First-principles data

PET-OMat-S (machine-learned potential) gives the Co-Ni-Ag-Al compound Co$_2$NiAgAl$_4$ [Pmmm, no. 47] (-1% uniaxial strain parallel to [100]) an atomic volume of 13 Å3/atom.

PBEsol gives the Ti-Al-Ru compound Ti$_4$Al$_3$Ru [Im$\bar{3}$m, no. 229] an atomic volume of 15 Å3/atom.

PBEsol predicts that NaLiSe2 [P63/mmc] has an atomic volume of 22 Å3/atom.

PET-OMAD-S+D3(BJ) (machine-learned potential) gives defect chalcopyrite zinc gallium sulfide ((001) in-plane biaxial strain of -1%) an atomic volume of 19 Å3/atom.

LDA predicts that the Ru-Pt compound RuPt [P4/mmm, no. 123] ((001) in-plane biaxial strain of -0.8%) has an atomic volume of 14 Å3/atom.

PBEsol gives hafnium tin oxide (Hf$_2$SnO$_6$) [P$\bar{3}$m1, no. 164] an atomic volume of 11 Å3/atom.

PBE gives ordered In$_{0.75}$Ga$_{0.25}$P [P$\bar{4}$3m, no. 215] ((111) in-plane biaxial strain of +2.4%) an atomic volume of 26 Å3/atom.

PET-OMat-S (machine-learned potential) predicts that sodium silver chloride (NaAgCl$_2$) [P$\bar{3}$m1, no. 164] has an atomic volume of 23 Å3/atom.

PBEsol gives TaWCr2P4 [Amm2] an atomic volume of 13 Å3/atom.

PET-OMAD-S (machine-learned potential) gives SnSi3 [R3m] (-1.5% biaxial strain in the (0001) plane) an atomic volume of 23 Å3/atom.

PBEsol gives lithium iron telluride (Li$_2$FeTe$_2$) [P$\bar{4}$m2, no. 115] (remark: not the ground state) an atomic volume of 24 Å3/atom.

r2SCAN gives ordered Ge$_{0.625}$Si$_{0.375}$ [P3m1, no. 156] ((0001) in-plane biaxial strain of -1.2%) an atomic volume of 21 Å3/atom.